Simulation summary

According to HSE06, O interstitial close to the Si(111)/SiO2 interface (2.8 Å into the Si from interface 1, bonded to 2 Si at charge 0) (remark: one site in one model) has a net spin moment, q = 0 of 0.00 μ_B, a nearest-neighbour distance of the O atom (O–Si), q = 0 of 1.619 angstrom and a Q(O) from IAO analysis, charge state 0 of -0.92 e.

At the HSE06 level, WSe2 (2H, freestanding monolayer, 2% biaxial compression) with P in place of one Se atom (remark: such sites, shapes and spins missed their lab check) shows a total spin magnetisation (q = 0) of 1 μ_B, a d(P–W) to the nearest neighbour at q = 0 of 2.42 angstrom, a Bader charge of the P atom in charge state 0 of -0.59 e, a total spin magnetisation (q = -1) of 0.0 μ_B, a d(P–W) to the nearest neighbour at q = -1 of 2.43 angstrom and a Bader charge of the P atom in charge state -1 of -0.61 e.

According to HSE06, an O vacancy with added 2 H near the interface of SiO2 on the polar faces of 4H-SiC (5.0 Å from interface 1 on the amorphous SiO2 side, Si-face (0001) 4H-SiC/SiO2 interface) (remark: one site in one model; the passivant doesn't stay bonded at the defect) has a net spin moment, q = +3 of 1 μ_B and a maximum on-site spin moment from Hirshfeld partitioning, on Si, charge state +3 of 0.65 μ_B.

At the HSE06 level, N_O with added H near the a-Al2O3/a-InGa3Zn2O8 interface (depth in a-InGa3Zn2O8 = 2.5 Å, relative to interface 1) (remark: one site in one model; the passivant doesn't stay bonded at the defect) shows a net spin moment, q = +3 of 1 μ_B and a maximum on-site spin moment from Hirshfeld partitioning, on N, charge state +3 of 0.67 μ_B.

According to HSE06, O-vacancy defect near the interface between HfSiO4 and Si(001) (d = 1.2 Å into a-HfSiO4 from the lower Si(001) interface (interface 2), site bonded to 1×Hf + 1×Si) (remark: one site in one model) has a net spin moment, q = +2 of 0.00 μ_B and a minimum Si-Hf distance across the vacancy (q = +2) of 4.67 angstrom.

According to HSE06, an O vacancy close to the o-HfO2(100)/a-Al2O3 heterointerface (interface 2, 4.6 Å deep in orthorhombic HfO2, Hf coordination 3) (remark: one site in one model) has a net spin moment, q = -1 of 1 μ_B, a shortest Hf–Hf internuclear distance across the vacancy with defect charge q = -1 of 3.38 angstrom and a maximum on-site spin moment from Hirshfeld partitioning, on Hf, charge state -1 of 0.19 μ_B.

According to RPBE-D3(0) on r2SCAN+rVV10 geometries, one B atom on defective freestanding ML 1H-WS2 (single S vacancy in the top plane) (where it ends up when dropped from above) has a total spin magnetic moment of 1 μ_B.

At the HSE06 level, an O vacancy near the Al2O3/Ga-terminated GaAs(001) interface (0.1 Å into the amorphous Al2O3 from interface 2, the lower cation-terminated (001) face of GaAs against Al2O3, at a site bonded to 1 Al + 2 Ga) (remark: one site in one model) shows a net spin moment, q = -2 of 0.00 μ_B and a minimum Al-Ga distance across the vacancy (q = -2) of 2.49 angstrom.

At the HSE06 level, H interstitial close to the Ge(001)/Al2O3 interface (5.8 Å into the amorphous Al2O3 from interface 2, the lower (001) face of Ge against Al2O3, bonded to 1 O at charge +1, bonded to 2 Al at charge -1) (remark: one site in one model; its depth differs with its charge) shows a net spin moment, q = -1 of 0.00 μ_B, a nearest-neighbour distance of the H atom (H–Al), q = -1 of 1.821 angstrom and a Q(H) from IAO analysis, charge state -1 of -0.24 e.

At the HSE06+D3(BJ) level, V_O near the interface of amorphous HfO2 deposited on monolayer WS2 (1.6 Å deep in the a-HfO2 layer measured from interface 2, bonded to 3 Hf) (remark: one site in one model) shows a net spin moment, q = 0 of 0.00 μ_B, a shortest Hf–Hf internuclear distance across the vacancy with defect charge q = 0 of 3.12 angstrom and a maximum on-site spin moment from Hirshfeld partitioning, on Hf, charge state 0 of -0.05 μ_B.

At the HSE06 level, an O vacancy with added 2 H near the interface of amorphous La2O3 on amorphous SiO2 (1.6 Å into the amorphous SiO2 from interface 1) (remark: one site in one model) shows a net spin moment, q = 0 of 0.00 μ_B.

According to HSE06, interstitial B near the interface of Si4O5N2 on Si(001) (0.5 Å into the amorphous Si4O5N2 from interface 2, bonded to 1 O + 2 Si at charge +1, bonded to 1 N + 1 O + 1 Si at charge -1) (remark: one site in one model) has a net spin moment, q = 0 of 1 μ_B, a nearest-neighbour distance of the B atom (B–O), q = 0 of 1.360 angstrom, a Q(B) from IAO analysis, charge state 0 of 0.15 e and a maximum on-site spin moment from Hirshfeld partitioning, on Si, charge state 0 of 0.48 μ_B.

According to HSE06, a Ga dangling bond (backed by three N) with added NH2 near the interface of Al2SiO5 on GaN(0001) (in the GaN, 0.8 Å away from interface 1 with Al2SiO5, gallium face (0001)) (remark: one site in one model; the passivant also bonds to other atoms; its depth differs with its charge) has a net spin moment, q = 0 of 0.00 μ_B.

According to HSE06+D3(BJ), an O vacancy with added H near the interface of amorphous SiO2 on monolayer MoS2 (1.8 Å into the amorphous SiO2 from interface 1) (remark: one site in one model; the passivant doesn't stay bonded at the defect) has a net spin moment, q = +3 of 0.00 μ_B, a nearest-neighbour distance of the H atom (H–S), q = +3 of 1.349 angstrom and a Q(H) from IAO analysis, charge state +3 of 0.17 e.

According to HSE06, N substituting for O near the a-Al2O3/a-In3GaZn2O8 interface (at a depth of 6.9 Å in amorphous In3GaZn2O8 from interface 1, with 1 Ga, 1 In and 2 Zn nearest neighbors) (remark: one site in one model) has a net spin moment, q = +5 of 0.00 μ_B, a nearest-neighbour distance of the N atom (N–O), q = +5 of 1.225 angstrom and a Q(N) from IAO analysis, charge state +5 of 0.38 e.

At the HSE06 level, HfO2/GaN(0001) interface with a nearby oxygen vacancy (interface 2 between GaN (N face, (000-1)) and amorphous HfO2, 1.9 Å into the HfO2, 2 Hf nearest neighbours) (remark: one site in one model) shows a net spin moment, q = 0 of 0.00 μ_B and a shortest Hf–Hf internuclear distance across the vacancy with defect charge q = 0 of 3.10 angstrom.